r2SCAN meta-GGA gives the Mo_Cu–Ti_Cu defect pair in cubic copper (Cu) (Fm-3m) (108-site cell, d_pair = 3.60 Å, site-to-site distance 3.57 Å, 4 host neighbors in common) (remark: this method missed its lab check on indium's pairs in Cu and Ag; the interaction reaches far, so further shells and periodic images may matter) a binding energy (positive if they attract) of 0.124 eV. RPBE on r²SCAN+rVV10 geometries gives one Re atom on a substrate-free InSe single layer with an isolated Se vacancy in the uppermost Se plane (remark: the same calculation in r2SCAN+rVV10 missed its lab check) a binding energy (at its deepest site, against the free atom, positive if bound) of 4.65 eV, an energy relative to the free atom (at the transition state for passing through) of -2.02 eV, an energy relative to an adatom on the pristine sheet (at its deepest site) of -4.53 eV and an energy relative to an adatom on the pristine sheet (at the transition state for passing through) of -1.89 eV. RPBE on rescaled r²SCAN geometries predicts that the C-O pair (interstitial C and interstitial O) in Rh (Fm-3m) (108-site supercell) (remark: not checked against measurements; may not be converged with the cell's size) has a binding energy (of the most stable configuration found, positive if they attract) of 0.025 eV. HSE06-D3(BJ) on r²SCAN+rVV10 geometries predicts that one F atom on free-standing monolayer 1H-WS2 with two S vacancies, one in each face and as close as they can be (remark: barely checked against measurements) has a binding energy (at its deepest site, against the free atom, positive if bound) of 3.92 eV, an energy relative to ½ F2 (at its deepest site) of -3.16 eV and an energy relative to an adatom on the pristine sheet (at its deepest site) of -2.88 eV. r²SCAN+rVV10 gives 1H-MoTe2 monolayer, free-standing, with one top-side Te point vacancy and one V atom (remark: this method missed its lab check) a binding energy (at its deepest site, against the free atom, positive if bound) of 4.49 eV, an energy relative to bulk V (at its deepest site) of 0.43 eV and an energy relative to an adatom on the pristine sheet (at its deepest site) of -2.64 eV. HSE06+rVV10 on r²SCAN+rVV10 geometries predicts that one Ta atom on free-standing pristine monolayer 1T-PtS2 (remark: the same calculation in r2SCAN+rVV10 missed its lab check; may not be converged; at its deepest site the atom has taken the place of one Pt, which it pushed off) has a binding energy (at its deepest site, against the free atom, positive if bound) of 7.70 eV. RPBE on r²SCAN+rVV10 geometries gives single Cs adatom on suspended monolayer 1H (trigonal prismatic) MoS2 with one Mo site occupied by Nb (remark: the same calculation in r2SCAN+rVV10 missed its lab check) a binding energy (at its deepest site, against the free atom, positive if bound) of 3.29 eV, an energy relative to the free atom (at the transition state for passing through) of 12.36 eV, an energy relative to an adatom on the pristine sheet (at its deepest site) of -1.91 eV and an energy relative to an adatom on the pristine sheet (at the transition state for passing through) of 13.74 eV. r²SCAN+rVV10 gives one V atom on defect-free freestanding single-layer 1T-SnS2 (remark: this method missed its lab check; may not be converged; a lower state that displaces an atom of the sheet isn't counted) a binding energy (at its deepest site, against the free atom, positive if bound) of 4.51 eV and an energy relative to bulk V (at its deepest site) of 0.40 eV. RPBE on rescaled r²SCAN geometries gives the W-H pair (W on Mo's site and interstitial H) in Mo (Im-3m) (108-site supercell, 3.62 Å apart, sharing 1 host neighbour, H beside 4 Mo) (remark: not checked against measurements) a binding energy (positive if they attract) of -0.001 eV. r²SCAN+rVV10 predicts that one Re atom on free-standing monolayer 1H-MoS2 with Re in place of one Mo (remark: this method missed its lab check; a lower state that displaces an atom of the sheet isn't counted) has a binding energy (at its deepest site, against the free atom, positive if bound) of 4.09 eV, an energy relative to bulk Re (at its deepest site) of 3.87 eV and an energy relative to an adatom on the pristine sheet (at its deepest site) of -2.40 eV. RPBE on rescaled r²SCAN geometries predicts that the Cu_Co-O_i pair in cubic cobalt (Co) (Fm-3m) (separated by 3.95 Å, 1 host atom adjacent to both, 6 Co around O, 108-site supercell) (remark: not checked against measurements) has a binding energy (positive if they attract) of -0.027 eV. r2SCAN meta-GGA gives the F-S pair (F off-centre on a vacant Ru site and S on Ru's site) in Ru (P63/mmc) (96-site supercell) (remark: this method missed its lab check on indium's pairs in Cu and Ag; may include binding to the vacancy beside F; the two sharing one site, which wasn't tried, may be lower; the interaction reaches far, so further shells and periodic images may matter) a binding energy (of the most stable configuration found, positive if they attract) of 1.414 eV. r2SCAN meta-GGA predicts that the Ti_Al-H_i pair in cubic ruthenium aluminide (RuAl) (Pm-3m) (CsCl-type structure, 108-site supercell, separation 3.47 Å, 1 shared host neighbour, H with 2 Ru and 2 Al neighbours) (remark: not checked against measurements) has a binding energy (positive if they attract) of 0.003 eV. r2SCAN meta-GGA gives the H-O pair (interstitial H and interstitial O) in Nb (Im-3m) (108-site supercell, 3.41 Å apart, sharing 1 host neighbour, H beside 4 Nb, O beside 6 Nb) (remark: not checked against measurements) a binding energy (positive if they attract) of -0.021 eV. r2SCAN meta-GGA predicts that the pair formed by an off-center O_Ni substitutional defect and an interstitial H atom in orthorhombic nickel monosilicide (NiSi) (Pnma) (MnP prototype, 96-site cell, d = 2.32 Å, non-overlapping host neighbour shells, H neighbours: 1 Ni + 1 Si, O neighbours: 3 Si) (remark: not checked against measurements; may include binding to the vacancy beside O) has a binding energy (positive if they attract) of 0.422 eV. rev-vdW-DF2 on r²SCAN+rVV10 geometries predicts that one Nb atom on defect-free freestanding single-layer 1T-SnS2 (remark: the same calculation in r2SCAN+rVV10 missed its lab check; may not be converged; a lower state that displaces an atom of the sheet isn't counted) has a binding energy (at its deepest site, against the free atom, positive if bound) of 6.30 eV. RPBE-D3(0) on r²SCAN+rVV10 geometries gives one Se atom on free-standing monolayer 1H-MoS2 with two S vacancies, one in each face and as close as they can be (remark: barely checked against measurements) a binding energy (at its deepest site, against the free atom, positive if bound) of 4.76 eV and an energy relative to an adatom on the pristine sheet (at its deepest site) of -3.24 eV. rev-vdW-DF2 on r²SCAN+rVV10 geometries predicts that one Hf atom on free-standing monolayer 1T-HfSe2 with one Se vacancy in the upper face (remark: the same calculation in r2SCAN+rVV10 missed its lab check; a site away from the opening is lower) has a binding energy (at its deepest site, against the free atom, positive if bound) of 4.80 eV and an energy relative to an adatom on the pristine sheet (at its deepest site) of -0.12 eV. rev-vdW-DF2 on r²SCAN+rVV10 geometries gives one N atom on free-standing graphene with a four-atom hole (one C and its three neighbours) (remark: barely checked against measurements) a binding energy (at its deepest site, against the free atom, positive if bound) of 7.95 eV, an energy relative to ½ N2 (at its deepest site) of -2.84 eV and an energy relative to an adatom on the pristine sheet (at its deepest site) of -7.17 eV. rev-vdW-DF2 gives one Re atom on free-standing monolayer 1H-TaS2 with O in place of one S of the upper face (remark: the same calculation in r2SCAN+rVV10 missed its lab check) a binding energy (at its deepest site, against the free atom, positive if bound) of 6.81 eV, an energy relative to the free atom (at the transition state for passing through) of -3.24 eV, an energy relative to bulk Re (at its deepest site) of 1.28 eV, an energy relative to bulk Re (at the transition state for passing through) of 4.84 eV, an energy relative to an adatom on the pristine sheet (at its deepest site) of -0.58 eV and an energy relative to an adatom on the pristine sheet (at the transition state for passing through) of 2.99 eV. r²SCAN+rVV10 predicts that one Ca atom on free-standing monolayer 1H-MoSe2 with two Se vacancies, one in each face and as close as they can be (remark: this method missed its lab check) has a binding energy (at its deepest site, against the free atom, positive if bound) of 3.59 eV, an energy relative to the free atom (at the transition state for passing through) of -0.01 eV, an energy relative to bulk Ca (at its deepest site) of -1.36 eV, an energy relative to bulk Ca (at the transition state for passing through) of 2.23 eV, an energy relative to an adatom on the pristine sheet (at its deepest site) of -2.17 eV and an energy relative to an adatom on the pristine sheet (at the transition state for passing through) of 1.42 eV. rev-vdW-DF2 on r²SCAN+rVV10 geometries gives one Nb atom on free-standing monolayer 1H-WSe2 with two neighbouring empty Se columns (remark: the same calculation in r2SCAN+rVV10 missed its lab check) a binding energy (at its deepest site, against the free atom, positive if bound) of 6.46 eV, an energy relative to the free atom (at the transition state for passing through) of -5.19 eV, an energy relative to an adatom on the pristine sheet (at its deepest site) of -4.48 eV and an energy relative to an adatom on the pristine sheet (at the transition state for passing through) of -3.21 eV. HSE06+rVV10 on r²SCAN+rVV10 geometries predicts that one Ta adatom on freestanding monolayer h-BN with a single V_B, in-plane lattice expanded by 4% biaxially (remark: the same calculation in r2SCAN+rVV10 missed its lab check) has a binding energy (at its deepest site, against the free atom, positive if bound) of 12.34 eV, an energy relative to the free atom (at the transition state for passing through) of -12.18 eV, an energy relative to an adatom on the pristine sheet (at its deepest site) of -11.31 eV and an energy relative to an adatom on the pristine sheet (at the transition state for passing through) of -11.15 eV. rev-vdW-DF2 on r²SCAN+rVV10 geometries predicts that lone cesium atom on a free-standing one-layer 1H-WS2 membrane with a top-side S vacancy dimer (remark: the same calculation in r2SCAN+rVV10 missed its lab check) has a binding energy (at its deepest site, against the free atom, positive if bound) of 2.66 eV, an energy relative to the free atom (at the transition state for passing through) of 10.36 eV, an energy relative to an adatom on the pristine sheet (at its deepest site) of -1.28 eV and an energy relative to an adatom on the pristine sheet (at the transition state for passing through) of 11.74 eV.